Br6TiY [Fm-3m, cubic] | DFT-LDA | electronic density of states near the Fermi level (within about 0.2 eV) 0.694 states/eV per atom | spin polarization near the Fermi level 99.77 % | largest atomic spin magnetic moment 0.809 Bohr magnetons
GeNi2Zr [P63/mmc, hexagonal], +2.4% (0001) biaxial strain | DFT (PBEsol) | electronic density of states near the Fermi level (within about 0.2 eV) 0.651 states/eV per atom | strain-induced change in total energy 17.25 meV per atom | direction-averaged in-plane stress σip (positive for tension) 8.072 GPa
Mn2Se6Ti [P-3m1, trigonal], at p = 4 GPa | r²SCAN+rVV10 | electronic density of states near the Fermi level (within about 0.2 eV) 0.318 states/eV per atom | spin polarization near the Fermi level 62.25 % | largest atomic spin magnetic moment 3.317 Bohr magnetons
Au2TaSe [R-3m] | vdW-DF3-opt2 | electronic density of states near the Fermi level (within about 0.2 eV) 0.590 states/eV per atom | average Fermi velocity 4.038 10⁵ m/s